Simulation summary

## Cu2SO4 in Fddd
r2SCAN+rVV10 results
m*h,a: 2.4 m₀
hole effective mass along [010]: 4.1 m₀
m*h,∥c: 4.9 m₀